reaction Ru(C6H6)(chd)* → Ru(C6H6)* + chd* on Ru(0001) precovered with 10.1 H per nm², 1.59 nm² cell, chd: 1,3-cyclohexadiene by RPBE//rev-vdW-DF2 (remark: the search may have missed a lower arrangement of the layer; only an estimate, as no saddle converged; the reactant is unbound in this method, so this means little) => activation barrier from the adsorbed reactant 5.47 eV
surface reaction CH3NHC* → CH3NC* + H* on the Si-terminated MnP-type RhSi(011) surface (axes b < a < c) by RPBE//rev-vdW-DF2 => activation barrier from the adsorbed reactant 1.07 eV